Computed values

Task: estimate the HSE06 + spin-orbit coupling result for hole transport in GaCoFeTi (F-43m, No. 216).
Answer: thermopower at room temperature for a doping level of 1e+18 cm⁻³ 472 uV/K, thermopower at room temperature for a doping level of 1e+19 cm⁻³ 284 uV/K, thermopower at room temperature for a doping level of 1e+20 cm⁻³ 127 uV/K and thermopower at room temperature for a doping level of 1e+21 cm⁻³ 35 uV/K

Task: estimate the r2SCAN+rVV10 result for MgSb (Pnma).
Answer: T_vis of a 10 nm film 48 %

Q: What does r2SCAN + spin-orbit coupling give for Mg2Fe3Sn (R-3m)?
A: The local orbital moment on Fe for spin quantisation along the c axis is 0.052 Bohr magnetons and the orbital magnetic moment of iron with spins along the a axis is 0.073 Bohr magnetons.

Q: What does r²SCAN give for InSrBa2 (P4/mmm, No. 123)?
A: The net magnetization is 0.00 μB per atom.

Task: estimate the r2SCAN+rVV10 result for MoGe2(101)/NbAs(001) (remark: the work of separation and contact potential missed their lab checks).
Answer: work of separation 2.50 J/m² and contact potential difference 0.23 eV

Q: What does r²SCAN give for NbN on Si(001)?
A: The interface energy E_int is 0.87 J/m².

Q: What does r2SCAN + spin-orbit coupling give for V3AsN (Cmcm)?
A: The magnetic anisotropy constant K is 0.021 MJ/m³ and the magnetocrystalline energy is 0.0040 meV per magnetic atom.

Task: estimate the r2SCAN+rVV10 shifted to the HSE06 gap result for C12H12B2F4N4O (P21).
Answer: ideal solar conversion efficiency of a 0.5 micron thick PV cell without phonon-assisted absorption 1.6 %

Q: What does r²SCAN give for CaGe4O9 (C2, No. 5)?
A: The √⟨u_a²⟩ of Ca at 298 K is 0.092 Å, the rms vibrational amplitude of Ca in the b direction at 298 K is 0.082 Å, the root-mean-square displacement of calcium along the c axis at 298 K is 0.115 Å, the √⟨u_a²⟩ of Ge at 298 K is 0.068 Å, the rms vibrational amplitude of Ge in the b direction at 298 K is 0.069 Å and the root-mean-square displacement of germanium along the c axis at 298 K is 0.060 Å.

Task: estimate the r2SCAN with HSE06 band edges result for the Ni_Hf defect in OI-HfO2 (at the chemical potential limit most favorable to the defect) (remark: further charges may be stable).
Answer: E_f(q = -2, E_F = E_VBM) 6.48 eV, E_f(q = -3, E_F = E_VBM) 11.79 eV and E_f(q = -4, E_F = E_VBM) 16.99 eV

Task: estimate the r2SCAN+rVV10 with HSE06 band edges result for a PbBi2Te4/WS2 van der Waals heterostructure.
Answer: ΔE_c (PbBi2Te4 relative to WS2) -1.292 eV

Q: What does r²SCAN give for W2ZnCuO8 (P1, No. 1)?
A: The widest phononic band gap is 10 cm^-1.

Q: What does r²SCAN give for CuBS2 (P21, No. 4)?
A: The √⟨u_a²⟩ of Cu at 298 K is 0.113 Å, the rms vibrational amplitude of Cu in the b direction at 298 K is 0.128 Å, the root-mean-square displacement of copper along the c axis at 298 K is 0.107 Å, the √⟨u_a²⟩ of B at 298 K is 0.115 Å, the rms vibrational amplitude of B in the b direction at 298 K is 0.099 Å and the root-mean-square displacement of boron along the c axis at 298 K is 0.088 Å.

Q: What does r2SCAN+U give for MnRuO4 (I41md)?
A: The Mn 3d PDOS per atom integrated over occupied states is 4.8, the DOS-weighted average of E − E_VBM over occupied Mn 3d states is -5.21 eV, the Ru 4d PDOS per atom integrated over occupied states is 5.8, the DOS-weighted average of E − E_VBM over occupied Ru 4d states is -3.74 eV, the O 2p PDOS per atom integrated over occupied states is 4.9 and the DOS-weighted average of E − E_VBM over occupied O 2p states is -4.64 eV.

Task: estimate the r²SCAN result for Ba2PtInO6 (Fm-3m).
Answer: Curie temp. 140 K, spin-wave stiffness constant D 405 meV Å² and exchange stiffness constant 1.2 pJ/m

Task: estimate the DD-RSH-CAM result for the F_O defect in SbO2F (Cc, No. 9) (4a (0.07, 0.08, 0.75)) (remark: further charges may be stable).
Answer: (0/+) charge transition level above the VBM 4.89 eV, (0/+) charge transition level below the CBM 0.05 eV, (-/0) charge transition level above the VBM 4.94 eV and (-/0) charge transition level below the CBM 0.00 eV